At the r2SCAN level, ZrCo6Al5 in Cmmm shows a volume of 12.3 Å³/atom.
According to r2SCAN+U+rVV10, CuTl2RbBr5 in I4cm has a volume of 30.5 Å³/atom.